First-principles data

At the rev-vdW-DF2 level, AlH$_{3}$(N(CH$_{3}$)$_{3}$) on the O-covered Mo(110) surface (10.7 O nm⁻²) (1.12 nm² cell) (remark: the layer rearranges into a higher form than its reference, and a lower one may exist; an adsorbed state may be short-lived; it may split as it lands; the layer has a lower arrangement that the search missed) shows a shortest Al–Mo bond length between adsorbate and surface of 2.50 Å, a shortest H–Mo bond length between adsorbate and surface of 1.86 Å, an intramolecular Al–N bond length of the adsorbed species of 1.97 Å, a longest carbon-nitrogen bond length in the adsorbate of 1.50 Å and a longest aluminum-hydrogen bond length in the adsorbate of 1.88 Å.